{"compound": "ZrHf₄Se₁₀", "space_group": "C2/m, #12", "system": "2D sheet, 1-layer-thick film", "method": "r2SCAN+D3(BJ)-ATM", "theoretical minimum direct energy gap [eV]": 1.571}
{"compound": "Sb₆Se₄Te₅", "space_group": "C2/m, #12", "system": "2D sheet, 1-layer-thick film", "method": "HISS", "theoretical minimum direct energy gap [eV]": 1.018}
{"compound": "Mg6SSe5", "space_group": "C2/m", "method": "HSEsol", "theoretical minimum direct energy gap [eV]": 2.821}
{"compound": "CaKSbI₆", "space_group": "P312, #149", "method": "HSEsol", "theoretical minimum direct energy gap [eV]": 3.205}
{"compound": "(112̄0)-oriented NaK₄At₅ surface", "space_group": "R3̄m, #166", "system": "10.0 Å thick film", "method": "hybrid DFT (HSE06)", "theoretical minimum direct energy gap [eV]": 3.607}
{"compound": "Sb₄STe₅", "space_group": "Cm, #8", "method": "HSEsol", "theoretical minimum direct energy gap [eV]": 0.358}
{"compound": "(010)-oriented AlGaAsSb surface", "space_group": "Pmc2₁, #26", "system": "14.4 Å thick film", "method": "DFT (r2SCAN)", "theoretical minimum direct energy gap [eV]": 0.569}
{"compound": "(010)-oriented ZnCdMgTe₃ surface", "space_group": "Cm, #8", "system": "8.9 Å thick film", "method": "mBEEF", "theoretical minimum direct energy gap [eV]": 2.397}
{"compound": "(010)-oriented Be₂MgS₃ surface", "space_group": "Cc, #9", "system": "10.9 Å thick film", "method": "GW (G₀W₀@PBEsol)", "theoretical minimum direct energy gap [eV]": 5.049}
{"compound": "IrKS₂", "space_group": "P3̄m1, #164", "method": "HSE12+SOC", "theoretical minimum direct energy gap [eV]": 2.939}
{"compound": "Rb2NaRhCl6", "space_group": "P-3m1", "system": "(11-20) surface, 10.4 Å film", "method": "MS2", "theoretical minimum direct energy gap [eV]": 2.192}
{"compound": "Ca4PBr5", "space_group": "C2/m", "system": "(010) surface, 8.3 Å film", "method": "hybrid DFT (HSE06)", "theoretical minimum direct energy gap [eV]": 2.550}